First-principles data

| compound | symmetry | system | method | remark | result |
|---|---|---|---|---|---|
| AlN(10-10) fully covered with Al–NH2 and N–H groups (one adsorbate per top-layer Al or N) | - | band of the Al-N stretch of NH bonded to Al and Hf (mixed with the bend of NH bonded to Al and Hf; twist of NH2 bonded to Al and Hf; one mode per cell) at the reacting site before the step N-H* + N-Hf(NH2)3* → (N)2Hf(NH2)2* + NH3 (earlier: HfCl4 binds at N-H and loses Cl as HCl, then NH3 replaces the grafted group's Cl with NH2, releasing HCl (three times)), 0.9 nm² cell | DFT-PBEsol | another conformer than in r2SCAN+rVV10 | ν̃_harm 792 1/cm |
| uncovered (0001) face of ruthenium | - | band of the Ru-C stretch of C bonded to O and Ru (one mode per cell) at the reacting site after the step W(CO)6 → W(CO)5* + CO*, 1.0 nm² cell | DFT-PBEsol | such values missed their lab check in r2SCAN+rVV10; the product may have lower forms | ν̃_harm 491 1/cm |
| SiO2(101) (α-cristobalite, 4.9 single silanols/nm²) | - | band of the antisymmetric deformation of CH3 bonded to Mo (2 modes per cell) at the reacting site after the step O-MoCl4* + AlMe3 → O-MoMeCl3* + AlMe2Cl (earlier: MoCl5 binds at O-H and loses Cl as HCl), 1.6 nm² cell | DFT-PBEsol | such values missed their lab check in r2SCAN+rVV10; the product may have lower forms | intensity-weighted band center in the harmonic approximation 1341 1/cm |
| uncovered (110) face of molybdenum | - | band of the Mo-C stretch of C bonded to three Mo and O (one mode per cell) at the reacting site after the step W(CO)6 → W(CO)5* + CO*, 1.1 nm² cell | r²SCAN+rVV10 | such values missed their lab check in r2SCAN+rVV10; the product may have lower forms | ν̃_harm 406 1/cm |
| 2H-tungsten diselenide | P6_3/mmc | (O_Se + O_Se) complex, 2H polytype, at the measured lattice, charge 0, D3h symmetry, local vibrational mode: the 4th highest of 4, shared by the defect's O and O, 2-fold degenerate | DFT-r2SCAN | - | ν_harm 459 1/cm; ω_harm (¹⁸O substituted for ¹⁶O at both defect O atoms) 433 1/cm |
| clean Si(001)-(2×1) surface | - | band of the wag of SnH2 bonded to Ge (one mode per cell) at the reacting site after the step SnH4(g) → SnH3* + H* (at neighbouring atoms of two dimers in one row (bare Si and bare Ge)), 2.4 nm² cell | rev-vdW-DF2 | the product may have lower forms | ν̃_harm 419 1/cm |
| m-HfO2(-111) surface without adsorbates | - | band of the antisymmetric C-H stretch of CH3 bonded to N (the 2nd highest in wavenumber of 3 such; 2 modes per cell) at the reacting site after the step SiMe2(NMe2)2 → SiMe2(NMe2)* + NMe2*, 1.3 nm² cell | rev-vdW-DF2 | such values missed their lab check in r2SCAN+rVV10; the product may have lower forms | intensity-weighted band center in the harmonic approximation 2973 1/cm |
| bare Ir(111) | - | band of the antisymmetric Mo-O stretch of O bonded to Ir and Mo (one mode per cell) at the reacting site after the step MoO2Cl2 → MoO2Cl* + Cl*, 1.0 nm² cell | rev-vdW-DF2 | such values missed their lab check in r2SCAN+rVV10; the product may have lower forms | ν̃_harm 762 1/cm |
| monoclinic ZrO2 | P21/c | C on O's site next to Si on Zr's site, charge -2, at a 4-fold site of O, C1 symmetry, local vibrational mode: the 2nd highest of 2 | PBEsol at r²SCAN's lattice | its lab check passed, but had no case like this; the structure may be metastable in r2SCAN; may lie within the host's longitudinal optical band | ν_harm 820 1/cm |
| amorphous InGaZnO4 with 6.9 OH/nm² | - | band of the Ga-O stretch of OH bonded to Ga (one mode per cell) at the reacting site after the step O-H* + Si(OEt)4 → O-Si(OEt)3* + EtOH, 1.2 nm² cell | DFT-PBEsol | such values missed their lab check in r2SCAN+rVV10; one small patch, and a learned potential made the glass; the product may have lower forms | ν̃_harm 678 1/cm |
| zinc-blende gallium(III) arsenide | - | (Ga_As + N_As) complex, charge -2, Cs symmetry, local vibrational mode: the 3rd highest of 3 | HSE06 at r²SCAN's lattice | - | ω_harm (64-site cell, 1 k-point) 426 1/cm |
| hydroxylated α-Al2O3(0001), with 15.3 bridging OH per nm² | - | band of the skeletal bend at CH bonded to two C (mixed with the C-C stretch of CH bonded to two C; skeletal bend at C bonded to two C and Si; the 2nd highest in wavenumber of 4 such; one mode per cell) at the reacting site after the step O-H* + SiPh(OMe)3 → O-SiPh(OMe)2* + MeOH, 1.4 nm² cell | DFT-PBEsol | such values missed their lab check in r2SCAN+rVV10; the product may have lower forms | ν̃_harm 990 1/cm |
| H/In0.5Ga0.5P(001)-2×2 | - | band of the symmetric C-H stretch of CH3 bonded to Zn (one mode per cell) at the reacting site after the step Zn(CH3)2(g) + H* → ZnCH3* + CH4(g) (at a surface P atom; with one H on each dimer), 1.3 nm² cell | rev-vdW-DF2 | the product may have lower forms | ν̃_harm 2949 1/cm |
| α-gallium(III) nitride | - | (Li_Ga + Sc_Ga) complex, charge -2, Cs symmetry, local vibrational mode: the 7th highest of 9, in a phonon gap | DFT-r2SCAN | its lab check passed, but had no case like this | ν_harm 431 1/cm; harmonic mode frequency ω (defect Li as ⁶Li instead of ⁷Li) 438 1/cm |
| 4H-SiC | P63mc | Mg on Si's site next to P on Si's site, 4H polytype, charge -1, C1 symmetry, local vibrational mode: the highest of 2, mostly of atoms other than the defect's P | HSE06 at r²SCAN's lattice | may lie within the host's longitudinal optical band | ν_harm 979 1/cm |
| uncovered (0001) face of cobalt | - | band of the Hf-Cl stretch of Cl bonded to Co and Hf (one mode per cell) at the reacting site after the step HfCl4 → HfCl3* + Cl*, 0.8 nm² cell | r²SCAN+rVV10 | such values missed their lab check in r2SCAN+rVV10; the product may have lower forms | ν̃_harm 331 1/cm |
| diamond-cubic germanium | - | (C_Ge + N_Ge) complex, at the measured lattice, charge -1, C3v symmetry, local vibrational mode: the 3rd highest of 3, shared by the defect's N and C | RPBE | the cell may be too small | ω_harm (64-site cell, 1 k-point) 304 1/cm |
| hydroxylated hexagonal La2O3(0001) surface with 10.0 OH/nm² | - | band of the bend of OH bonded to three La (the 3rd highest in wavenumber of 3 such; 2 modes per cell) at the reacting site before the step O-HfCl3* + H2O → O-HfCl2(OH)* + HCl (earlier: HfCl4 binds at O-H and loses Cl as HCl), 1.2 nm² cell | r²SCAN+rVV10 | such values missed their lab check in r2SCAN+rVV10; one of several forms of this termination; less sure, as it couples to atoms that were held | intensity-weighted band center in the harmonic approximation 577 1/cm; ω_harm (D in place of H) 424 1/cm |
| cubic scandium(III) oxide | Ia-3 | (Al_Sc + N_O) complex, charge +4, C1 symmetry, local vibrational mode: the 3rd highest of 6 found about its light atoms | RPBE at r²SCAN's lattice | its lab check passed, but had no case like this | ν_harm 813 1/cm |
| ZB indium(III) phosphide | - | (C_P + P_In) complex, charge +1, C3v symmetry, local vibrational mode: the 6th highest of 8 found about its light atoms, mostly of atoms other than the defect's P and C, 2-fold degenerate, in a phonon gap | DFT-r2SCAN | its lab check passed, but had no case like this; further local modes may be missing | ν_harm 263 1/cm |
| uncovered (111) face of rhodium | - | band of the bend of CH bonded to two C and Co (mixed with the C-C stretch of CH bonded to two C and Co; the 3rd highest in wavenumber of 6 such; 2 modes per cell) at the reacting site after the step CoCp(CO)2 → Co(C5H5)(CO)* + CO*, 1.0 nm² cell | DFT-PBEsol | such values missed their lab check in r2SCAN+rVV10; the product may have lower forms | intensity-weighted band center in the harmonic approximation 1028 1/cm |
| cubic Y2O3 | Ia-3 | Ge on Y's site next to interstitial O, charge +1, C1 symmetry, further mode above the host's phonon bands: the only one, largest on an O with 1 Ge, 3 Y and 2 O as neighbours | DFT-r2SCAN | - | ν_harm 672 1/cm |
| wurtzite zinc(II) oxide | P6_3mc | (Al_Zn + Sn_Zn) complex, charge +1, Cs symmetry, local vibrational mode: the highest of 7, mainly a stretch of O-Al | DFT-r2SCAN | its lab check passed, but had no case like this; the structure may be metastable in r2SCAN | ν_harm 729 1/cm; ¹⁸O-labelled mode wavenumber in the harmonic approximation (label replacing one ¹⁶O at 1.76 Å from the Al of the defect) 706 1/cm |
| zinc-blende gallium(III) phosphide | F-43m | (N_P + Va_P) complex, charge -1, C1 symmetry, local vibrational mode: the 3rd highest of 3 | HSE06 at r²SCAN's lattice | - | ω_harm (64-site cell, 1 k-point) 450 1/cm |
| cubic diamond (carbon) | - | (C_i + C_i) complex, charge 0, C1 symmetry, local vibrational mode: the 2nd highest of 5 found about its light atoms | DFT-r2SCAN | the defect has a further local mode, which wasn't calculated | ν_harm 1866 1/cm; wavenumber ν̃ in the harmonic approximation with both defect C atoms labelled with C-13 instead of C-12 1831 1/cm |
| β-Si3N4(0001) with surface densities of 6.0 nm⁻² for NH2 and 6.0 nm⁻² for NH | - | band of the scissor of CH2 bonded to C and N (mixed with the antisymmetric deformation of CH3 bonded to C; the lower in wavenumber of 2 such; one mode per cell) at the reacting site before the step N-Hf(NH2)(NEtMe)2* + NH3 → N-Hf(NH2)2(NEtMe)* + HNEtMe (earlier: Hf(NEtMe)4 binds at N-H and loses NEtMe as HNEtMe, then NH3 replaces the grafted group's NEtMe with NH2, releasing HNEtMe), 1.5 nm² cell | DFT-PBEsol | such values missed their lab check in r2SCAN+rVV10 | ν̃_harm 1396 1/cm |
| H2S/zb-ZnS(110) (one molecule per top-layer Zn, 1/3 dissociated into SH and H) | - | band of the bend of SH bonded to Si and Zn (the lower in wavenumber of 2 such; one mode per cell) at the reacting site after the step S-H* + SiMe3(NMe2) → S-SiMe3* + HNMe2, 1.2 nm² cell | DFT-PBEsol | the product may have lower forms | ν̃_harm 469 1/cm |